r2SCAN+rVV10 run on monoclinic Tl₂NdBiS₄ [P2/m] finished: hole mass (at 6° from the normal to the ab plane) = 0.30 m_e, hole mass (along b) = 0.53 m_e, hole mass (at 6° from a) = 0.55 m_e
r2SCAN+rVV10 run on tetragonal Ca₂La₂Sb₂N [I4/mmm], Sb-121 Mossbauer data finished: isomer shift against InSb (Sb) = 1.62 mm/s, quadrupole coupling (Sb) = 1.02 mm/s, field gradient Vzz (Sb) = -2.34 ×10²¹ V/m², field gradient's asymmetry (Sb) = 0.00